K2CaMnV2O8 (P-3m1) by N12 → conduction-band effective mass 2.01 m_0
Ag1 I6 Na1 (P-1), +1.5% biaxial strain in the (001) plane by AM05 (remark: doubtful: it relaxed to a cell whose proportions differ from the given one's by over 8%) → conduction-band effective mass 0.87 m_0
Ag1 Nb1 O4 Zn1 (I-4), +0.75% biaxial strain in the (001) plane by LDA → conduction-band effective mass 0.64 m_0
Be2 Cd3 S1 Te4 (Cm), +4.5% shear strain between [010] and [100] by HISS → conduction-band effective mass 0.18 m_0
N-niobium pentoxide, +3% biaxial strain in the (100) plane by mTASK → conduction-band effective mass 0.73 m_0 [expt.: Nb2O5 (α): electron mass 4 m_e (oxygen-deficient, n-type, Seebeck effect)]
calcium ferrite-type CaAl2O4, at 4 GPa by HSE → conduction-band effective mass 0.80 m_0
As1 F5 Fr2 O1 (I4mm), at 3 GPa by r2SCAN+D3(BJ) → conduction-band effective mass 0.68 m_0
Cl6 O1 S1 Ti1 (P-1), -2% biaxial strain in the (001) plane by r2SCAN+D3(BJ) → conduction-band effective mass 2.91 m_0
C34H20F4O2 (P-1), at 4.5 GPa by HSE06+D3(BJ) (remark: doubtful) → conduction-band effective mass 2.17 m_0
Li1 O8 P3 (C2/m) by GGA-PBEsol (remark: doubtful) → conduction-band effective mass 0.81 m_0
CH2ClI (Pna21), +1% biaxial strain in the (001) plane, other dimensions held by rVV10 → conduction-band effective mass 1.24 m_0
BTe3O3F15 (P63/m), +1.5% biaxial strain in the (0001) plane by r²SCAN → conduction-band effective mass 1.20 m_0